We ran r2SCAN+rVV10 on the (10-14) surface of KLuO2 (R-3m) and found that its VBM depth below vacuum is 3.89 eV.
We ran HSE06, as a correction to r2SCAN on the (111) facet of lanthanum yttrium oxide (Ibca) and found that its depth of the HSE06 conduction band minimum below the vacuum level is 0.98 eV and its ionization energy (HSE06) is 6.22 eV.
We ran r2SCAN on Ta5Ga3 (I4/mcm) and found that its Wulff shape elongation is 1.03, its flatness of the equilibrium crystal habit is 1, its surface area fraction of the dominant form on the equilibrium crystal shape is 36.9 %, its average surface energy of the equilibrium crystal shape is 2.46 J m-2, its ΔEf (5 nm particle) is -0.008 eV atom⁻¹ and its sphericity Ψ of the equilibrium particle shape is 0.97.
We ran r2SCAN on ZrOs (Pm-3m) and found that its shear modulus G is 111 GPa and its E-modulus is 284 GPa.
We ran r2SCAN on Sm3Rh8Sn4 (Fm-3m) (remark: 4f moments left out) and found that its magnetic moment per atom is 0.00 Bohr magnetons per atom.
We ran r2SCAN on PtZn4 (I4/m) and found that its volume per atom is 14.0 Å^3/atom.
When the (100) facet of Mn3InC (Pm-3m) is calculated with RPBE, the carbon adsorption energy calculated with the RPBE functional is 1.29 eV.
We ran r2SCAN on the (20-21) facet of nickeline (nickel arsenide) (P6_3/mmc) (no spin) and found that its surface energy per unit area is 0.91 J m-2.
We ran r2SCAN on HfZrMo4 (F-43m) and found that its bulk modulus is 201 GPa.
When the (331) facet of cesium aluminate (Fd-3m) is calculated with r2SCAN+rVV10, the surface energy per unit area is 1.30 J m-2.
We ran r2SCAN on SrSmAl3O7 (Cmm2) (remark: 4f moments left out) and found that its magnetic moment per atom is 0.00 Bohr magnetons per atom.
When Mn3Fe3Ga2 (Pmmm) is calculated with r2SCAN, the formation energy E_f of the most favorable swap defect between two different elements is 0.02 eV.
We ran r2SCAN on the (30-31) facet of Fe3InSn2 (P6/mmm) and found that its E_vac − EF is 4.31 eV.
When TlNbOBr4 (C2) is calculated with evGW0 from r2SCAN, the minimum direct band gap (evGW0) is 3.06 eV.
When Pb8ZrTi7O24 (Pm-3m) is calculated with HSE06, the volume per atom is 12.3 Å^3/atom.
When CaTaPd6 (P4/mmm) is calculated with r2SCAN, the density is 11.09 g/cm^3, the formation energy ΔEcp relative to the most competing phases is -23 meV per atom, the atomization energy per atom is 4.89 eV atom⁻¹ and the electronic density of states at the Fermi level N(EF) is 0.24 per eV per atom.
We ran r2SCAN on LaCu5Si3 (Pnma) and found that its shear modulus G is 62 GPa and its E-modulus is 161 GPa.
We ran r2SCAN on Ta2Mn3Ru (P6_3/mmc) and found that its shear modulus G is 111 GPa and its E-modulus is 276 GPa.
We ran r2SCAN+rVV10 on Cs4InI5 (R-3m) and found that its bulk modulus is 16 GPa.
When Bi16ZrTi15O56 (P-1) is calculated with HSE06, the theoretical energy gap is 3.77 eV.
When the (001) facet of BaAg6Sn2 (P4/mmm) is calculated with r2SCAN+rVV10, the surface energy per unit area is 0.89 J m-2.
We ran r2SCAN+D4 on SiSeS (Ima2) and found that its magnetic moment per atom is 0.00 Bohr magnetons per atom.
When ZnIn2GeN4 (I-42m) is calculated with r2SCAN, the ΔHf is -0.17 eV atom⁻¹.
We ran HSE06 on magnesium selenate (Cmcm) and found that its magnetic moment per atom is 0.00 Bohr magnetons per atom.
We ran r2SCAN on the (10-11) surface of kotulskite (PdTe) (P63/mmc) and found that its surface energy per unit area is 0.41 J m-2.
We ran r2SCAN+rVV10 on Li2Tl2SnTe4 (Ibam) and found that its magnetic moment per atom is 0.00 Bohr magnetons per atom.
When Be35MoSe36 (Cm) is calculated with r2SCAN (remark: the magnetic order is undecided), the magnetic moment per atom is 0.03 Bohr magnetons per atom.
We ran r2SCAN on a dilute Si solute in beta-tungsten monoboride and found that its solution enthalpy ΔH_sol of silicon is 1.62 eV, its solution enthalpy ΔH_sol of Si at the solid solubility limit is 2.07 eV and its misfit volume of Si is 7.6 Å3.
We ran r2SCAN on the (331) facet of C15b Laves phase CaMgNi4 and found that its surface energy per unit area is 1.54 J m-2.
We ran r2SCAN on Na3CuO2 (Ibam) and found that its density is 3.39 g/cm^3, its formation energy ΔEcp relative to the most competing phases is 7 meV per atom and its atomization energy per atom is 3.37 eV atom⁻¹.
We ran r2SCAN+rVV10 on the (001) facet of InSbSe3 (Pnma) and found that its surface energy per unit area is 0.19 J m-2.
We ran r2SCAN on Sr2RhO3 (Immm) and found that its largest atom-resolved magnetic moment is 0.44 Bohr magnetons, its magnetization is 0.00 T and its energy gain of the FM state over the most stable alternative spin configuration is -10 meV per magnetic atom.